Calculated properties

## bare Cu2O(111), surface Cu atom (bonded to O, and to Cl of the adsorbate; 0.7 Å below the adsorbate-free surface's top heavy atom; Cu-O 1.89 Å, Cu-adsorbate Cl 2.24 Å) beside reacted SiCl4 (split into Cl3Si (on Cu and O) and Cl (on Cu)), coverage 0.81 per nm²
HSE06 ΔSCF on r2SCAN+rVV10 geometries results
remark: its lab check passed, but had no case like this; another termination may be more stable; the surface is metastable, as it has a lower form; includes a rearrangement of the slab; other products may be lower; less sure for a transition metal in a compound
copper 2p3/2 core-electron binding energy shift (ΔCEBE) from the same level in the substrate: 0.49 eV